{"compound": "NbGaO2", "space_group": "R-3m", "method": "MACE-MPA-0 (machine-learned potential)", "lowest zone-center optical phonon frequency (negative if imaginary) [cm^-1]": 62.49}